Computed values

InGaZnO4 in the amorphous phase, Ga atom (neighbours O at 1.81, 1.84, 1.84 and 1.91 Å; nearest metal In at 2.93 Å; 2.99 Å from the defect) at interstitial H (charge 0; as H on metal; nearest metals Zn at 1.8 Å, Zn at 2.7 Å, Ga at 3.0 Å, Ga at 3.3 Å and Ga at 3.3 Å) by r²SCAN (remark: a learned potential made the glass; this method's Ga and In couplings were 30 to 70% too small in two measured radicals; the isotropic part lacks core polarization; this form is never the stable one in HSE06) → isotropic hyperfine parameter for ⁶⁹Ga -17.0 MHz, gallium-69 principal hyperfine value of least magnitude -16.5 MHz, intermediate-magnitude principal value of the ⁶⁹Ga hyperfine tensor -17.0 MHz, largest-magnitude principal value of the ⁶⁹Ga hyperfine tensor -17.4 MHz